- isolated Mo adatom on Cu(111) under 1.5% biaxial tensile strain: r2SCAN+rVV10 shortest adatom–Cu bond length at the saddle point of the hop with the lowest activation energy 2.53 Å, height above the topmost atom of the clean surface at the saddle point of the lowest-barrier hop 2.06 Å, Bader charge at the transition state of the lowest-barrier hop 0.39 e, unsigned Hirshfeld spin moment of the adatom in the transition state for the easiest hop 4.27 μ_B